First-principles data

Within DFT (r2SCAN), NaHgPO4 (Cmcm, #63) is found to have a total (electronic + ionic) dielectric constant of 10.

LiFeTi2O6 (lithium iron titanium oxide) (R3, #146) was studied in r2SCAN+U, where its magnetic moment equals 0.0 μ_B/atom.